First-principles data

| crystal | system | method | remark | ⁷¹Ga quadrupolar coupling constant C_Q [MHz] |
|---|---|---|---|---|
| amorphous phase of InGaZnO4 (270 K/ps quench) | Ga atom (bonded to 5 O; 3.98 Å from the defect) at an O vacancy holding two H (charge +2; as one H on metal and a hydroxyl; the missing O was bonded to 3 Zn; nearest metals Zn at 1.8 Å, Zn at 2.2 Å, Zn at 2.5 Å, Zn at 3.2 Å and In at 3.7 Å) | HSE06 on r²SCAN geometries | such values missed their lab check; a learned potential made the glass | 14.2 |